[PBEsol+SOC] YCo2Zn (R3m): N(E) within ~0.2 eV of EF = 1.041 states/eV per atom, largest on-site spin moment = 1.200 μ_B, largest magnitude of the atomic orbital moment μL = 0.064 μ_B
[vdW-DF-cx] MoRh2Al (P4/mmm), (110) surface, 7.9 Å film: N(E) within ~0.2 eV of EF = 0.853 states/eV per atom